Calculated properties

* β-Si3N4(0001) substrate with 6.0 OH sites/nm² and 6.0 NH sites/nm², ordered monolayer of the silanetriol C6H3F5O3Si (O-H* + R-Si(OH)3 → O-Si(OH)2R* + H2O, R = pentafluorophenyl), surface density 2 molecules per nm², 1 in each cell: BEEF-vdW on rev-vdW-DF2 geometries (remark: not checked against measurements; the silanes aren't cross-linked; the uncoated surface has a lower, rebuilt form) reaction energy per molecule relative to the uncoated surface and gas-phase molecules (negative = favorable) -0.99 eV
* clean Ru(0001), ordered monolayer of C6H6O (R-OH → RO* + ½ H2, R = phenyl), surface density 3.17 molecules per nm², 1 in each cell: optB88-vdW on rev-vdW-DF2 geometries (remark: not checked against measurements; a ring has leant over, and binds through its carbons) reaction energy per molecule relative to the uncoated surface and gas-phase molecules (negative = favorable) -1.22 eV